First-principles data

| Compound | Symmetry | Theory | Remark | Magnetic moment [μB/atom] |
|---|---|---|---|---|
| Na2Cu2SeS | Pmmn | r²SCAN+rVV10 | - | 0.00 |
| lithium hafnium aluminum carbide (LiHf3AlC4) | R3m | r²SCAN | - | 0.00 |
| PtGeS | P213 | r²SCAN | - | 0.00 |
| GaBP2 | I-42d | r²SCAN | - | 0.00 |
| Ba6Gd2Te3O18 | Immm | r²SCAN | the magnetic order is undecided | 0.00 |
| Mg2FeH6 | Fm-3m | r²SCAN | - | 0.00 |
| SiP6SeCl2 | P21/c | r²SCAN+rVV10 | - | 0.00 |
| Sc2OS2 | Immm | HSE | - | 0.00 |
| Sb2Se5 | Ama2 | r²SCAN+rVV10 | - | 0.00 |
| Sr2ZnSb2 | Pm | r²SCAN+rVV10 | - | 0.00 |
| Cs2GeI2Cl2 | Cmcm | r²SCAN+rVV10 | - | 0.00 |
| sodium gallium telluride (NaGaTe2) | I4/mcm | r²SCAN+rVV10 | - | 0.00 |
| TlAgBi2SnSe2S3 | R3m | r²SCAN+rVV10 | - | 0.00 |
| Ag3Sn3Ge2P6 | I-43m | HSEsol | - | 0.00 |
| calcium copper platinum oxide (CaCuPt2O6) | C2/m | r²SCAN+U | the magnetic order is undecided | 0.00 |
| BaAg2GeTe4 | I-42m | HSE | - | 0.00 |